Calculated properties

compound	symmetry	case	theory	remark	result
wurtzite AlN	-	Be–Si defect pair (Be_Al–Si_Al), charge +1, spin 1/2, about Cs symmetry	DD-PBE0 on HSE06 geometries	-	net spin on all the Al atoms 0.01 electrons; net spin on all the Be atoms 0.01 electrons; net spin on all the N atoms 0.98 electrons; net spin on all the Si atoms 0.00 electrons
alpha-Al2O3	R-3c, rhombohedral	Ca–Ge defect pair (Ca_Al–Ge_Al), charge -1, spin 1/2, about C3 symmetry	PBEsol on HSE06 geometries	this charge is never the stable one	net spin on all the Al atoms 0.03 electrons; net spin on all the Ca atoms 0.00 electrons; net spin on all the Ge atoms 0.37 electrons; net spin on all the O atoms 0.60 electrons
zircon-type ZrSiO4	-	Al–P defect pair (Al_Si–P_Si), charge +1, spin 1/2, about Cs symmetry	PBEsol on HSE06 geometries	-	net spin on all the Al atoms -0.01 electrons; net spin on all the O atoms 1.04 electrons; net spin on all the P atoms 0.00 electrons; net spin on all the Si atoms -0.01 electrons; net spin on all the Zr atoms -0.03 electrons
HfO2	Pca21	Al on Hf's site next to N on O's site, charge +3, spin 1/2, on the O site with 3 Hf at a mean 2.10 Å, about C1 symmetry	DFT-HSE06	the electron may be partly the host's own	net spin on all the Al atoms 0.02 electrons; net spin on all the Hf atoms 0.02 electrons; net spin on all the N atoms 0.58 electrons; net spin on all the O atoms 0.38 electrons
B1 MgO	-	Al–Sc defect pair (Al_Mg–Sc_Mg), charge +1, spin 1/2, about C2v symmetry	PBEsol on HSE06 geometries	-	net spin on all the Al atoms 0.01 electrons; net spin on all the Mg atoms 0.29 electrons; net spin on all the O atoms 0.30 electrons; net spin on all the Sc atoms 0.40 electrons
alpha-quartz SiO2	P3221, trigonal	Al–Na defect pair (Al_Si–Na_i), charge -1, spin 1/2, about C1 symmetry	DFT-HSE06	this charge is never the stable one	net spin on all the Al atoms 0.00 electrons; net spin on all the Na atoms 0.00 electrons; net spin on all the O atoms 0.42 electrons; net spin on all the Si atoms 0.57 electrons
sinoite (Si2N2O)	-	Al–Al defect pair (Al_Si–Al_Si), charge 0, spin 1, about C1 symmetry	DFT-HSE06	-	net spin on all the Al atoms -0.01 electrons; net spin on all the N atoms 1.88 electrons; net spin on all the O atoms 0.12 electrons; net spin on all the Si atoms 0.00 electrons
hexagonal La2O3	P-3m1, trigonal	Al–N defect pair (Al_La–N_O), charge 0, spin 1/2, on the O site with 6 La at a mean 2.73 Å, about Cs symmetry	PBEsol on HSE06 geometries	this charge is never the stable one	net spin on all the Al atoms 0.00 electrons; net spin on all the La atoms 0.06 electrons; net spin on all the N atoms 0.83 electrons; net spin on all the O atoms 0.12 electrons